Simulation summary

* triclinic intermetallic Mn2Fe5(201) (P-1): r2SCAN meta-GGA E_surf 2.21 J/m^2
* orthorhombic Cr2CoP3 (chromium cobalt phosphide) (Pnma), (011) face: r2SCAN meta-GGA E_surf 1.38 J/m^2